{"compound": "ordered In0.25Al0.75As", "space_group": "P-43m", "system": "Au substituting for Al (AuAl), ordered phase of the alloy", "method": "DD-RSH-CAM", "lowest stable charge state [e]": -2}
{"compound": "3C-SiC", "space_group": "F-43m", "system": "Ru substituting for Si (RuSi), 3C polytype, charge +1, spin 1/2, about D2d symmetry, nucleus: C with 3 Si at 1.90 to 1.92 Å and 1 Ru at 1.96 Å, 1.96 Å from the atom with the most spin, mean of 4 alike", "method": "HSE06", "isotropic ¹³C hyperfine coupling constant [MHz]": -10.8, "¹³C anisotropic hyperfine parameter b (A∥ = a + 2b) [MHz]": 3.91, "local spin population from Voronoi analysis [electrons]": 0.019, "integrated s spin density inside the atomic PAW sphere [electrons]": -0.001, "PAW-sphere p spin population of the atom [electrons]": 0.005}
{"compound": "formation of AlCl2* and CH3CH(CH2)CH3* from Al(CH3CH(CH2)CH3)Cl2* on the Ni2Al3(10-11) surface terminated by aluminum", "method": "optB88-vdW//rev-vdW-DF2", "remark": "this method puts whole depositions too far uphill", "reaction energy at infinite separation of the adsorbed species [eV]": 0.29}
{"compound": "interstitial H near the interface of Si3N4 on the polar faces of GaN", "system": "5.0 Å into the amorphous Si3N4 from interface 1, the Ga face, (0001), of GaN against Si3N4, bonded to 1 N at charge +1, bonded to 1 Si at charge -1", "method": "r²SCAN", "remark": "one site in one model; one charge is only metastable; its depth differs with its charge; the same calculation in HSE06 missed its lab check", "thermodynamic charge transition level ε(+1/0) referenced to the GaN valence band maximum [eV]": 3.92, "thermodynamic charge transition level ε(+1/-1) referenced to the GaN valence band maximum [eV]": 2.44}
{"compound": "a-InZnO (In:Zn = 1:1)", "system": "O atom (bonded to 2 In and 2 Zn; 2.94 Å from the defect) at an O vacancy holding two H (charge +2; as one H on metal and a hydroxyl; the missing O was bonded to 3 In; nearest metals In at 1.9 Å, In at 2.3 Å, In at 2.7 Å, Zn at 3.3 Å and Zn at 3.4 Å)", "method": "LAK on r2SCAN geometries", "remark": "such values missed their lab check; a learned potential made the glass; includes a lasting rearrangement of the glass", "NQCC C_Q for ¹⁷O [MHz]": 2.03}
{"compound": "bare Co(0001)", "system": "recoil ejection of Co from the surface, kick 25° from the outward normal at a random open azimuth to the Co atom, which has 9 Co-Co bonds to the surface and is outermost, 0.63 nm² cell at 0 K, one trajectory after a recoil of 7.9 eV", "method": "r2SCAN molecular dynamics", "potential energy gained by the system at time 11.99 fs [eV]": 0.61, "potential energy gained by the system at time 23.29 fs [eV]": 1.30, "potential energy gained by the system at time 35.24 fs [eV]": 2.04, "potential energy gained by the system at time 48.07 fs [eV]": 2.86, "potential energy gained by the system at time 64.56 fs [eV]": 3.81, "potential energy gained by the system at time 80.36 fs [eV]": 4.53}
{"compound": "Mg and Hf co-doped wurtzite GaN (16.7% and 16.7% of cation sites, respectively)", "system": "(0001) film, 0% biaxial strain, one Ga32Mg8Hf8N48 SQS", "method": "LDA", "remark": "not checked against measurements", "longitudinal acoustic velocity along c (open circuit) [km/s]": 6.48}
{"compound": "cubic Y2O3", "space_group": "Ia-3", "system": "Si diffusing interstitially, path: the lowest for long-range travel, charge 0", "method": "r²SCAN", "remark": "a rival form or path lies close; not checked against measurements", "Em(ΔV/V0 = -1.5%, hydrostatic strain) [eV]": 1.459, "Em(ΔV/V0 = +1.5%, hydrostatic strain) [eV]": 1.420, "activation energy for migration in the most favorable orientation, (001) biaxial strain of -2% [eV]": 1.594, "activation energy for migration in the most favorable orientation, (001) biaxial strain of +2% [eV]": 1.355, "migration energy at -1% strain under uniaxial stress along [110], most favorable orientation [eV]": 1.494, "migration energy at +1% strain under uniaxial stress along [110], most favorable orientation [eV]": 1.433}
{"compound": "short-circuited Ru(0001)/ZrO2(111)/Ru(0001) capacitor with a polar Pca2_1 film", "system": "6 cation planes thick, hcp Ru strained to fit the film, abrupt single-domain model, polarization counted from cubic fluorite, with 1/2 H added for each outermost cation at its top interface, at the bottom electrode", "method": "PBEsol on r2SCAN+rVV10 geometries", "remark": "the same calculation in r2SCAN+rVV10 missed its lab check; includes any change in the interface's bonding", "change in electron Schottky barrier height on polarization reversal (P away from minus toward the electrode) [eV]": -0.20}
{"compound": "wurtzite GaN", "space_group": "P6_3mc", "system": "Hg substituting for Ga (HgGa), charge +1, spin 1, about Cs symmetry, nucleus: N with 3 Ga at 1.95 to 1.96 Å and 1 Hg at 2.29 Å, with the most spin, mean of 2 alike", "method": "r2SCAN on HSE06 geometries", "remark": "in a test radical the isotropic part was over 25% off the all-electron value", "a_iso(¹⁴N) [MHz]": 15.6, "¹⁴N anisotropic hyperfine constant b (A∥ = a + 2b) [MHz]": 10.3}
{"compound": "amorphous InGaZnO4", "system": "In atom (neighbours O at 2.06, 2.07, 2.16 and 2.21 Å; H at 1.84 Å; nearest metal In at 3.24 Å; 1.84 Å from the defect) at an O vacancy holding two H (charge 0; as one H on metal and a hydroxyl; the missing O was bonded to 3 In; nearest metals In at 2.0 Å, In at 2.2 Å, In at 2.3 Å, Zn at 3.0 Å and In at 3.2 Å)", "method": "r²SCAN", "remark": "such values missed their lab check, which had only other elements; a learned potential made the glass; includes a lasting rearrangement of the glass; the sign means little, as η is near 1", "indium-115 quadrupolar coupling C_Q [MHz]": -79, "ηQ": 0.92}
{"compound": "OH⁻-mediated Si–O bond scission in the SiO2 model cluster SiF3-OSiH3 in water", "system": "plus 6 explicit H2O, etchant conc. 1 M, proceeding associatively on a path other than the lowest found", "method": "ωB97M-V/SMD//B3LYP-D4", "remark": "this method missed its lab check; rough, as a constrained structure stands in for a saddle", "largest free energy barrier at 25 °C measured from the reactants or any preceding minimum [kJ mol⁻¹]": 52.5}
{"compound": "bare β-Si3N4(10-10)", "system": "etch step HBr(g) → Br (on 1 Si) + H (on 1 N) (HBr splitting its H-Br bond, starting over Si and N), 1.32 nm² cell", "method": "r2SCAN+rVV10", "remark": "not checked against measurements", "binding energy of the reactant to the surface (negative if bound) [eV]": -0.71, "product energy minus the sum of the isolated reactant energies [eV]": -2.07}
{"compound": "(110) facet of ZnF2", "system": "reaction Zn* + 2 F* + 2 CH3COOH(g) → Zn vacancy + Zn(CH3COO)2(g) + 2 HF(g) at a top Zn atom (originally bonded to 5 F), A = 1.65 nm² per surface cell", "method": "r2SCAN+rVV10", "remark": "this method missed its lab check on which materials etch", "energy change of the overall reaction per etched atom [eV]": 3.47}
{"compound": "aqueous oxidation of the Si-Si bond of SiF3-SiH2PH2 (a cluster model of phosphorus-doped silicon) by HO2⁻", "system": "3 extra explicit H2O, [etchant] = 1 M, multistep oxidation pathway", "method": "r2SCAN-D4/SMD//B3LYP-D4", "remark": "this method missed its lab check; the change with temperature is unreliable", "log10(k_Eyring/s⁻¹) per bond at 80 °C with 1 mol/L etchant": 9.1}
{"compound": "SiO2/Si0.5Ge0.5(001) strained to Si", "system": "Si dangling bond (backed by two Si and one Ge, a centre of the Pb family) near the interface, 0.9 Å into the Si0.5Ge0.5 from interface 1, total charge 0, reaction: Si-F + H2O → Si-OH + HF", "method": "r2SCAN+rVV10", "remark": "one path at one site in one model; not checked against measurements", "TS energy vs. isolated neutral passivated site + H2O(g) [eV]": 0.63, "energy of the final state with respect to the neutral passivated site alone and a free H2O molecule [eV]": -0.29}